β-gallium(III) oxide, Ir replacing Ga, charge 0, on the Ga site with 6 O at 1.94 to 2.07 Å, atom: Ga with 6 O at 1.93 to 2.06 Å, 3.1 Å from the defect by DFT-r2SCAN => Bader charge of Ga (ground state) 1.99 e, change in the Bader charge of Ga (from the perfect crystal) -0.01 e
wurtzite-type Al₀.₆₇Sc₀.₃₃N(0001) capacitor with Ti-terminated TiN(111) electrodes at zero bias, 8 cation planes thick, ordered alloy with zigzag chains of the rarer cation, rock-salt TiN strained to fit the film, single domain, with Ga in place of all the outermost cations at its top interface, polarized away from the top interface by r2SCAN+rVV10 (remark: not checked against measurements; the electrode is strained by up to 5.6%; an interface reacted; carriers spilled into the film in r2SCAN+rVV10, so barriers and fields reflect a pinned band edge, not the interface) => out-of-plane polarization in the film's middle as a share of the bulk's 113 %
cristobalite-like germanium diselenide (I-42d), Pd replacing Ge by DFT-HSE06 => distance from the Pd atom to its nearest neighbour, Se (charge -2) 2.45 Å, displacement of the Pd atom from the lattice site (charge -2) 0.03 Å, distance from the Pd atom to its nearest neighbour, Se (charge -3) 2.44 Å, displacement of the Pd atom from the lattice site (charge -3) 0.63 Å
dititanium nitride (P4₂/mnm), anti-rutile-type structure, in tension along [001], other stresses relaxed by DFT-r2SCAN (remark: this method missed its lab check) => ideal tensile strength (first peak of the true stress) 41.9 GPa, ratio of the ideal strength to the Young's modulus 0.100
homogeneous gas-phase protolytic reaction between Co(CH₂CHCH₂)(CO)₃ and HI producing CoI(CO)₃ and CH₃CHCH₂ by ωB97X-D3(BJ) => Co-C distance (reacting bond in the first reactant) 1.99 Å, Co-C Mayer bond order (reacting bond in the first reactant) 1.93, Hirshfeld charge on the Co in the first reactant -0.02 e, H-I distance (reacting bond in the second reactant) 1.61 Å, H-I Mayer bond order (reacting bond in the second reactant) 0.99
monoclinic HfO2 (P21/c), Ca on Hf's site next to interstitial Cu, charge +2, spin 1/2, about C1 symmetry by DFT-HSE06 => net spin on all the Ca atoms 0.01 electrons, net spin on all the Cu atoms 0.00 electrons, net spin on all the Hf atoms -0.04 electrons, net spin on all the O atoms 1.03 electrons
interstitial H near the interface of Al2O3 on As-terminated GaAs(001), 7.3 Å into the GaAs from interface 2, the lower As-terminated (001) face of GaAs against Al2O3, bonded to 1 As + 1 Ga at charge +1, bonded to 1 Ga at charge -1 by DFT-HSE06 (remark: one site in one model; a metastable level; this method missed its lab check) => transition level above valence band of GaAs (+1/0) 1.10 eV, transition level below conduction band of GaAs (+1/0) 0.15 eV, transition level above valence band of amorphous Al2O3 (+1/0) 4.79 eV, transition level below conduction band of amorphous Al2O3 (+1/0) 0.64 eV
dissociation of adsorbed AlCl₃ into adsorbed AlCl₂ and Cl on Al/Rh-terminated RhAl(110) with 15.8 preadsorbed Al atoms per nm², slab cell with a surface area of 1.01 nm² by harmonic transition-state theory on rev-vdW-DF2 (remark: this method missed its lab check on clean surfaces' barriers; the surface itself rearranges; may be too fast, as any rise to the separated fragments isn't counted) => log10 of the forward rate constant in s⁻¹ (200 °C) 11.0, log10 of the forward rate constant in s⁻¹ (300 °C) 11.4, log10 of the forward rate constant in s⁻¹ (400 °C) 11.6, log10 of the reaction probability per collision from the gas (300 °C) 0.0
cubic zinc-blende ZnS with 8.33% of the cations substituted by Mg, stress-free, Zn₄₄Mg₄S₄₈ SQS supercell, one configuration by r2SCAN+rVV10 (remark: not checked against measurements) => energy relative to the wurtzite phase -4.3 meV per formula unit
MoO₂Cl₂ adsorbate on the clean (111) surface of silver, undissociated, 0.87 molecules/nm² by r2SCAN+rVV10 (remark: this method missed its lab check) => adsorption energy (negative if bound) -0.96 eV
4H-SiC(0001) with one OH on every top-layer Si atom, ordered monolayer of the silanetriol C12H12O3Si (O-H* + R-Si(OH)3 → O-Si(OH)2R* + H2O, R = biphenyl-4-yl), molecules packed at 4.88 per nm², 2 to a cell by rev-vdW-DF2 (remark: not checked against measurements; on the hexagonally stacked one of this polytype's two terraces; the silanes aren't cross-linked; a packing that reacted further is lower, so the layer may not last) => reaction energy per molecule (from the uncoated surface and the gas, negative if favourable) 0.18 eV, reaction energy per area (from the uncoated surface and the gas, negative if favourable) 0.9 eV/nm²
amorphous Ga-Zn oxide (Ga:Zn = 1:2), O atom (bonded to 3 Ga; 3.73 Å from the defect) at interstitial H (charge -1; as a hydroxyl; nearest metals Ga at 2.3 Å, Zn at 2.4 Å, Ga at 2.6 Å, Ga at 2.7 Å and Zn at 2.8 Å) by HSE06 on r2SCAN geometries (remark: such values missed their lab check; a learned potential made the glass; it may ionize in a larger cell; metals trap two of the electrons, and in HSE06 such forms are almost never as stable as charge +1) => quadrupole coupling C_Q of ¹⁷O 6.21 MHz
amorphous indium gallium oxide with an atomic In:Ga ratio of 1:1, O atom (bonded to 1 In and 2 Ga; 1.87 Å from the defect) at an O vacancy (charge +2; the missing O was bonded to 3 Ga; nearest metals Ga at 2.0 Å, Ga at 2.2 Å, Ga at 2.3 Å, Ga at 3.2 Å and In at 3.5 Å) by HSE06 on r2SCAN geometries (remark: such values missed their lab check; a learned potential made the glass) => quadrupole coupling C_Q of ¹⁷O 6.05 MHz
gas-phase dissociative ionization e⁻ + AlCl(SMe) → AlCl + SMe⁺ (rearranged) + 2 e⁻ by CCSD(T)//ωB97X-D3(BJ) (remark: not checked against measurements) => thermochemical threshold energy at 0 K 9.63 eV
InGaZnO₄ (R3m) containing 3.1×10²¹ cm⁻³ of Pb_In defects (25% of In sites), crystal with separate Ga and Zn layers, neutral dopants in a periodic supercell, undoped r2SCAN lattice parameters, without SOC by HSE06 on r2SCAN geometries (remark: not checked against measurements; unreliable, as the coarse k-mesh may polarize the carriers falsely; its carriers are neither clearly free nor bound) => spin splitting of the valence band edge (minority minus majority) 0.026 eV
H-covered Si(110) with one adatom bound to each topmost Si, etch step Br2(g) → Br (held as an anion, near the surface but with no covalent bond to it) + Br (on the site's own Si and its neighbour Si), with the surface's Si-Si (the named bond) parted (the first reaction of Br2 near the Si-Si chain bond of (*Si)(*SiH)SiBr2; once the site has reacted with 1 HBr), A_cell = 1.25 nm² by transition-state theory on RPBE//r2SCAN+rVV10 (remark: r2SCAN+rVV10 missed its lab check on barriers; another bond may react more easily) => log10 of the rate of crossing the barrier in s⁻¹ (from the gas at 1 Torr, per free site, 25 °C) -11.8, log10 of the rate of crossing the barrier in s⁻¹ (from the gas at 1 Torr, per free site, 250 °C) -5.8, log10 of the rate of crossing the barrier in s⁻¹ (from the gas at 1 Torr, per free site, 600 °C) -2.5
amorphous multicomponent oxide with In, Ga and Zn cations in a mole ratio of 2:1:2, O atom (neighbours Ga at 1.80 Å (which has 4 O), Ga at 1.89 Å (3 O), Zn at 1.95 Å (5 O); 3.0 Å from the defect) at an O vacancy with one H 3.2 Å away (charge -1; as H on metal; the missing O was bonded to 1 In, 1 Ga and 2 Zn; the metals nearest to the vacant site are Ga at 1.5 Å, In at 1.9 Å, Zn at 2.2 Å, In at 3.0 Å and In at 3.6 Å) by DFT-r2SCAN (remark: such values missed their lab check; a learned potential made the glass; metals trap two of the electrons, and in HSE06 such forms are almost never as stable as charge +1) => quadrupole coupling C_Q of ¹⁷O 4.92 MHz, field-gradient asymmetry η 0.43
bare Pt(111) substrate, ordered monolayer of the phosphonic acid C2H7O3P (R-PO(OH)2 → RPO3H* + ½ H2, R = ethyl), molecules packed at 4.28 per nm², 2 to a cell by optB88-vdW on rev-vdW-DF2 geometries (remark: not checked against measurements; noisy by about 0.05 eV) => work function of the uncoated surface 5.99 eV
amorphous indium gallium oxide with an atomic In:Ga ratio of 1:5, H atom (of a hydroxyl; nearest O at 0.987 and 1.68 Å; its O has Ga at 1.84 Å (which has 4 O), In at 2.10 Å (6 O)) at interstitial H (charge -1; as a hydroxyl; nearest metals Ga at 2.2 Å, In at 2.6 Å, Ga at 2.8 Å, Ga at 2.8 Å and Ga at 3.1 Å) by HSE06 on r2SCAN geometries (remark: such values missed their lab check, which had only other elements; a learned potential made the glass; metals trap two of the electrons, and in HSE06 such forms are almost never as stable as charge +1; includes a lasting rearrangement of the glass) => quadrupole coupling C_Q of ²H 0.221 MHz, field-gradient asymmetry η 0.09
reaction HfHCpCl* → HfHCl* + (Cp)* on Hf/N-terminated HfN(100) by RPBE//rev-vdW-DF2 (remark: this method puts whole depositions too far uphill) => reaction energy (each species adsorbed separately) 1.06 eV
quartz (silicon dioxide) (P3₂21), Ag replacing Si, charge +1, spin 1, about C1 symmetry, nucleus: O with 1 Si at 1.63 Å and 1 Ag at 1.89 Å, 3.15 Å from the atom with the most spin by PBEsol on HSE06 geometries (remark: a lower, rearranged state exists; may be spin-contaminated) => isotropic ¹⁷O hyperfine coupling a -4.74 MHz, axial ¹⁷O hyperfine coupling b (A∥ = a + 2b) 7.33 MHz, quadrupole coupling eQVzz/h of ¹⁷O -6.49 MHz, net spin on the atom (in its Voronoi cell) 0.117 electrons
interstitial O defect in the near-interface region of a SiO₂/4H-SiC(11-20) stack, 1.7 Å into the 4H-SiC from interface 2, bonded to 3 Si at charge +2, bonded to 1 C + 1 Si at charge -2 by TASK (remark: one site in one model; a metastable level in HSE06; includes a wider rearrangement of the stack; the defect moves or rebonds away from this site; not converged with the cell's size; the same calculation in HSE06 missed its lab check) => transition level above valence band of 4H-SiC (+2/+1) 1.28 eV
a-HfO₂ on monolayer WSe₂, Hf atom (bonded to 6 O at 1.97 to 2.29 Å; 3.3 Å from the defect's centre; 3.2 Å into the amorphous HfO2 from the interface) at an O vacancy with added F (charge +1; 0.5 Å into the amorphous HfO2 from the interface) in a stack by r2SCAN ΔSCF on HSE06+D3(BJ) geometries (remark: atoms' shifts narrowly missed their lab check; one small model of the interface; includes a wider rearrangement of the stack; atoms move off their sites; the frozen core made Hf's shifts 21% too large in test molecules) => core-level Hf 4f binding-energy shift (relative to the same atom without the defect) 0.05 eV
aqueous conversion of [Fe(C6H15NO3)(H2O)5]³⁺ (octahedral, sextet, ligand bound by 1 alcohol O, protonated at alcohol O ×2 and amine N) to [Fe(C6H15NO3)(H2O)4]³⁺ (octahedral, sextet, ligand bound by 1 alcohol O and 1 alcohol OH, protonated at alcohol O, amine N and coordinated alcohol O), balanced by liquid water; ligand, in any protonation state: triethanolamine by ωB97M-V/SMD//B3LYP-D4 with no outer waters (remark: not checked against measurements) => standard Gibbs energy change at 25 °C 15.6 kJ/mol